Computed values

When SrCaPb2TeS3 in Pm (fixed SrCaSn2TeS3 cell) is calculated with DFT-r2SCAN (remark: without LO-TO splitting), the top optical phonon is 234 cm-1.